r2SCAN meta-GGA run on NbMoN2 [R-3m], at 6 GPa finished: change in volume = -1.732 %
r2SCAN meta-GGA run on Ag2CuIn [P3m1], at 8 GPa finished: change in volume = -7.003 %
r2SCAN meta-GGA run on Pb4Fe3O8Cl [P4/mmm], at 3 GPa finished: change in volume = -2.969 %
r2SCAN meta-GGA run on MnCo3Ga2 [P-3m1], at 3 GPa finished: change in volume = -1.568 %